Simulation summary

- Cu1 In1 S1 Se1 (I2_12_12_1): GGA-PBEsol heat of formation -0.46 eV/atom
- Hf4Al (I4/m): r2SCAN-L heat of formation -0.12 eV/atom
- Al1 C1 Zr2 (R-3m): DFT-LDA heat of formation -0.71 eV/atom
- Cu1 In1 Mg1 (F-43m): RPA@r2SCAN heat of formation -0.06 eV/atom
- Mg4 P3 Rb1 (P4/mmm): PET-OMat-S (machine-learned potential) heat of formation -0.65 eV/atom
- Cd1 Te3 Zn2 (Cc): DFT-LDA (remark: doubtful: it includes the strain energy of another functional's geometry) heat of formation -0.36 eV/atom
- C6 N6 Na2 Ru1 Zn1 (Fm-3m): HSE06 hybrid DFT heat of formation -0.05 eV/atom
- B2 Cd1 Ge1 O6 (R-3): AM05 heat of formation -2.01 eV/atom
- Ba1 Co1 N1 Pd1 Sr1 (Imma): GGA-PBEsol heat of formation -0.48 eV/atom
- GaAl3N3Sb (Cm): r2SCAN+SOC heat of formation -0.58 eV/atom
- Pt1 Ti2 W1 (P4/mmm): r2SCAN meta-GGA heat of formation -0.56 eV/atom
- La2Ag4ZnIn3 (Amm2): r2SCAN meta-GGA heat of formation -0.34 eV/atom
- Li1 Na1 Pb1 Se4 Zn1 (Pc): vdW-DF3-opt2 heat of formation -0.64 eV/atom
- Al4 Cu1 Pd2 (P4/mmm): MS2 (remark: doubtful: it includes the strain energy of another functional's geometry) heat of formation -0.58 eV/atom
- Ba2LaSbO6 (Fm-3m): HSE06 hybrid DFT (remark: doubtful: it includes the strain energy of another functional's geometry) heat of formation -2.72 eV/atom
- V6N (P-31m): r2SCAN-L heat of formation -0.31 eV/atom
- matlockite-type PbFBr: r2SCAN meta-GGA heat of formation -1.93 eV/atom
- Rb2LiAgThO4 (Cm): r2SCAN meta-GGA heat of formation -2.15 eV/atom
- Mg2Ge2As3P (C2): r2SCAN meta-GGA heat of formation -0.37 eV/atom
- Bi1 S2 Sb1 Te1 (P2/m): PET-OMAD-S+D3(BJ) (machine-learned potential) heat of formation -0.29 eV/atom
- Ag3 Mg2 Sc2 (R-3m): OFR2 (remark: doubtful: it includes the strain energy of another functional's geometry) heat of formation -0.16 eV/atom
- Hf4 Se3 Te1 (I4mm): r2SCAN meta-GGA (remark: doubtful: it includes the strain energy of another functional's geometry) heat of formation -1.07 eV/atom
- Ba2 O3 Zn1 (Cmc2_1): rSCAN (remark: doubtful: it includes the strain energy of another functional's geometry) heat of formation -2.43 eV/atom
- Al1 As1 B5 P5 (Pm): rMS-RPBEl heat of formation -0.24 eV/atom
- Pb1 S3 Sn1 Zn1 (P3m1): vdW-DF2 (remark: doubtful: it relaxed to a cell whose proportions differ from the given one's by over 8%) heat of formation -0.65 eV/atom
- As1 Ga1 In1 Sb1 (Pmn2_1): r2SCAN meta-GGA heat of formation -0.28 eV/atom
- Zr2C (dizirconium carbide) (P-31m): GGA-PBEsol heat of formation -0.58 eV/atom
- BiSAt (P21/m): DFT-LDA heat of formation -0.44 eV/atom
- Ca1 Ga3 (Pm-3m): PET-OMat-S (machine-learned potential) heat of formation -0.30 eV/atom
- Au3 Cs3 I3 K1 Rb2 (Cm): MS-B86bl (remark: doubtful: it includes the strain energy of another functional's geometry) heat of formation -0.88 eV/atom
- Al1 C2 W1 (P3m1): PET-OMat-S (machine-learned potential) heat of formation 0.28 eV/atom
- Ge1 Hf3 Mg2 O10 (Cm): GGA-PBEsol heat of formation -2.96 eV/atom